Computed values

Within r²SCAN+rVV10 with HSE06 band edges, a vertical MoSi2N4/BiITe heterostructure of monolayers is found to have a conduction band offset ΔEc (positive if lower in BiITe) of 1.00 eV.